DFT results

- bixbyite yttrium(III) oxide, Si replacing Y paired with N replacing O, charge +2, on the Y site with 6 O at 2.25 to 2.33 Å, atom: Y with 5 O at 2.17 to 2.27 Å and 1 N at 2.41 Å, 2.4 Å from the defect: r2SCAN ΔSCF (remark: such values missed their lab check, which had only other elements) core-level Y 3d binding-energy shift (relative to the same site in the perfect crystal) 0.44 eV, core-level Y 3d binding-energy shift (relative to the mean over Y's sites in the perfect crystal) 0.42 eV, initial-state part of the Y 3d shift (relative to the same site in the perfect crystal) 0.47 eV, final-state (screening) part of the Y 3d shift (relative to the same site in the perfect crystal) -0.03 eV
- alpha-aluminium oxide (R-3c), Y replacing Al paired with Y replacing Al, charge 0, atom: Y with 9 O at 2.05 to 3.06 Å, part of the defect: r2SCAN ΔSCF (remark: such values missed their lab check, which had only other elements) core-level Y 3d binding-energy shift (relative to Y on Al's site at charge 0) 0.04 eV, initial-state part of the Y 3d shift (relative to Y on Al's site at charge 0) 0.08 eV, final-state (screening) part of the Y 3d shift (relative to Y on Al's site at charge 0) -0.04 eV